First-principles data

BiSbO₄ [No. 14] by HSE -> theoretical band gap 3.1 eV
C₁₀H₆N₂S₃ [No. 4] by r2SCAN+rVV10 -> occupation n_3p per S atom 3.9, VBM-referenced center of mass of the occupied S 3p partial DOS -3.40 eV
Zr6Ru5Ir [Immm] by r²SCAN -> total DOS at the Fermi energy calculated with SOC 0.40 per eV per atom, cohesive energy Ec including the spin-orbit interaction 6.61 eV per atom
GaNaFr₂F₆ [No. 166] by r²SCAN -> average Fr Bader charge 0.94 e, average Na Bader charge 0.91 e, average Ga Bader charge 2.17 e, average F Bader charge -0.83 e
TiScGe₄ [No. 38] by r²SCAN -> ε2^inter(3 eV) 20, ε2^inter(5 eV) 13
ThMnSe₃ [No. 63] by r²SCAN -> electric field gradient (EFG) Vzz at manganese nuclei -4.91 ×10²¹ V/m², electric field gradient asymmetry η at the manganese nucleus 0.11, abs(CQ) for Mn 39.2 MHz, highest zero-field quadrupole resonance frequency of the Mn nuclei 11.7 MHz, electric field gradient (EFG) Vzz at thorium nuclei -17.3 ×10²¹ V/m², electric field gradient asymmetry η at the thorium nucleus 0.52
PaCaLiS₄ [No. 74] by r2SCAN+rVV10 -> density-of-states mass of conduction electrons 11 m_0, conduction band effective density of states Nc at room temperature 8.8e+20 cm⁻³, E_CB2 − E_CB1 0.05 eV, effective mass of holes 1.9 m_0, valence band DOS mass 2.3 m_0, effective valence band density of states (300 K) 8.8e+19 cm⁻³
UAc₂O₆ [No. 71] by r2SCAN shifted to the HSE06 gap -> threshold energy for direct absorption of 1 per micrometer 3.42 eV, theoretical absorption onset relative to the band gap 0.31 eV, threshold energy for direct absorption of 10 per micrometer 3.83 eV, α_dir(589 nm) 0.00 per μm, ideal PCE at 0.5 μm absorber thickness (direct transitions only) 1.6 %